Computed values

| Compound | Symmetry | System | Theory | Remark | Result |
|---|---|---|---|---|---|
| Pt | Fm-3m, #225 | shear plane (110), shear direction [1-10], remaining stresses zero | r²SCAN | a lower, probably false magnetic state was set aside; sensitive to the electronic smearing; past the first instability in r2SCAN | true stress in shear at 7% strain 2.46 GPa; true stress in shear at 10.5% strain 2.84 GPa; true stress in shear at 14% strain 3.14 GPa; true stress in shear at 17.5% strain 3.66 GPa; true stress in shear at 19.2% strain 3.92 GPa; true stress in shear at 20.1% strain 4.01 GPa |
| (0001) face of hexagonal-phase La2O3 after hydroxylation, with OH at an areal density of 10.0 nm⁻² | - | surface O atom (bonded to 5 La; 3.2 Å below the adsorbate-free surface's top heavy atom) beside the adsorbed product of the step O-H* + O-Hf(C5H5)(NMe2)2* → (O)2Hf(C5H5)(NMe2)* + HNMe2 (earlier: HfCp(NMe2)3 binds at O-H and loses NMe2 as HNMe2), θ = 0.83 nm⁻² | PBEsol ΔSCF on r2SCAN+rVV10 geometries | its lab check passed, but had no case like this; one of several forms of this termination; the surface is metastable, as it has a lower form; the product may have lower forms; a little less sure, as it converged slowly | O 1s binding energy (referenced to the vacuum level of the adsorbate-free surface, calibrated to one measured line) 531.95 eV |
| the gas-phase oxidative addition Co(CH2CHCH2)(CO)2 + CH3CH2I → Co(CH2CHCH2)(C2H5)I(CO)2 | - | - | ωB97X-D3(BJ) | - | entropy change from separated reactants to the transition state on the singlet potential energy surface at 298 K and 1 bar -184.9 J/(mol K); zero-point vibrational energy contribution to the enthalpy of activation from separated reactants along the singlet path 2.1 kJ/mol |
| the aqueous equilibrium [Fe(C2H6O7P2)(H2O)4] ⇌ [Fe(C2H5O7P2)(H2O)4]⁻ + H⁺ | - | ligand, in any protonation state: 1-hydroxyethane-1,1-diphosphonate | PBE0-D3(BJ)/SMD//B3LYP-D4 with 12 explicit outer waters | the same calculation in ωB97M-V/SMD missed its lab check; the method's mean absolute error on like measurements is 2.2 log units | pKa (25 °C) 4.1 |
| the transition state of the gas-phase protolysis B(CH3)(OCH3)2 + CH3OH → B(OCH3)3 + CH4 | - | singlet path | ωB97X-D3(BJ) | - | magnitude of the imaginary vibrational frequency 1436 cm⁻¹; B–H bond length (additional bond between the reactants) 1.52 angstrom; Mayer bond order of the additional B–H bond between the two reactants 0.16; Hirshfeld charge of the first reactant fragment -0.12 e |
| (O2)_i in amorphous In–Ga–Zn–O (In:Ga:Zn = 1:4:1) | - | - | HISS | a learned potential made the glass; not checked against measurements; it may sooner change its charge at most sites; a lower hop is often missed; one hop doesn't show how mobile it is | std. dev. among sites neighboring voids of the lowest single-hop E_a for O2 migration (charge 0) 0.93 eV |
| reaction Mo(CH2CHCH2)Cp(CO)2* + O* → Mo(CH2CCH2)Cp(CO)2* + OH* on Mo(321) | - | - | harmonic transition-state theory on r2SCAN+rVV10//rev-vdW-DF2 | the same calculation in rev-vdW-DF2 missed its lab check on barriers; an adsorbate's ring lies on the surface, and has nearly left its metal; the barrier may be far too high, as the path may not begin at the reactant's lowest pose; only an estimate, as no saddle converged | common logarithm of the rate constant of the forward reaction in s⁻¹ per site, at 200 °C and unit coverages -5.9; common logarithm of the rate constant of the forward reaction in s⁻¹ per site, at 300 °C and unit coverages -2.4; common logarithm of the rate constant of the forward reaction in s⁻¹ per site, at 400 °C and unit coverages 0.1 |
| rhodium silicide (RhSi) | Pnma, #62 | solute In atoms, rich limits from the elemental reference phases or the onset of spontaneous vacancy formation, neglecting secondary compound phases | optB86b-vdW on r2SCAN geometries | not checked against measurements | equilibrium activation energy for diffusion by the interstitial mechanism, relative to its most stable site (Rh-rich limit) 5.41 eV; equilibrium activation energy for diffusion by the interstitial mechanism, relative to its most stable site (Si-rich limit) 4.37 eV |
| hydroxylated wurtzite ZnO(0001), with 5.6 bridging OH per nm² | - | C atom (in C2H6Al; bonded to 3 H and Al; C-Al 2.02 Å) of reacted AlMe3 (split into C2H6Al (on O) and CH3 (on Zn)), coverage 0.92 per nm² | r2SCAN+rVV10 | the slab has an unscreened polarization field; other products may be lower | C–H bond length 1.10 angstrom; vertical distance above the highest heavy atom of the adsorbate-free surface 1.1 angstrom |
| reaction Ru(Me-amd)2(CO)2* → Ru(Me-amd)(CO)2* + Me-amd* on Ru(0001) precovered with 3.8 NH per nm² | - | 1.59 nm² cell, Me-amd: N,N'-dimethylacetamidinate | r2SCAN+rVV10//rev-vdW-DF2 | the same calculation in rev-vdW-DF2 missed its lab check on clean surfaces' barriers; the barrier may be far too high, as the path may not begin at the reactant's lowest pose; the clean surface was searched harder than the layer; DFT didn't follow the whole path | transition-state energy relative to that on the clean surface, both referenced to the gas phase 1.32 eV |
| a single In adatom on Au(100) | - | - | transition-state theory on r2SCAN+rVV10 | this method missed its lab check on barriers | hopping rate per path in the easiest direction at 25 °C 170000 s⁻¹; hopping rate per path in the easiest direction at 100 °C 4.7e+06 s⁻¹; hopping rate per path in the easiest direction at 250 °C 2.1e+08 s⁻¹; hopping rate per path in the easiest direction at 400 °C 1.7e+09 s⁻¹ |
| Mn substituting for Mo at the coincidence interface of tetragonal MoSi2(110) with Ti-terminated TiN(111) | - | one solute atom per 0.71 nm², matched at 4:9 surface cells, rotated by 0.1°, TiN strained by 0.9% and 0.6% | r²SCAN | not checked against measurements; an idealized interface, with no sites tried inside the TiN; the conductor would break within itself first | surface segregation energy from a substitutional site in bulk MoSi2 to the TiN fracture surface (negative if favorable) 0.77 eV |